formula & space group & case & theory & computed Eg [eV] \\
\hline
rubidium silver bismuth fluoride Rb2AgBiF6 & Fm-3m, #225 & - & DD-r2SCANH & 6.16 \\
Mg2Hg6S5Se3 & P3m1 & - & rMS-RPBEl & 0.00 \\
C2H4Sb4 & P21/c, #14 & +2% (010) biaxial strain & HSE12s & 0.00 \\
C6H12O2 & P-1, #2 & - & HSE06+D3 & 7.18 \\